cubic RuGe (Pm-3m) by DFT (PBEsol) => mean atomic volume 13.5 Å³/atom
O3-type sodium cobalt oxide, (0001) biaxial strain, ε = +1% by DFT-LDA => calculated minimum direct energy gap 0.908 eV
BaZn2AgSi (I4mm) by hybrid DFT (HSE06) => D(E) averaged from about 0.2 eV below to about 0.2 eV above EF 0.338 states/eV per atom
α-quartz SiO2 (P3221) by N12-SX => calculated bandgap 8.09 eV; vs experiment: band gap = 9.0 eV (quartz, approximate)
tetragonal Ag3Cu (I4/mmm) by hybrid DFT (HSE06) => D(E) averaged from about 0.2 eV below to about 0.2 eV above EF 0.234 states/eV per atom, mean Fermi velocity ⟨vF⟩ 14.70 10⁵ m/s
tetragonal CuAuIn4 (P4/mmm) by HSEsol => incompressibility 75 GPa
tetragonal rubidium lithium molybdate (I-4) by r2SCAN+D3(BJ)-ATM => enthalpy of formation -2.32 eV per atom
KSnFI2 (P21/m), -1.5% biaxial strain in the (001) plane by r2SCAN+D3(BJ) => mean atomic volume 31.3 Å³/atom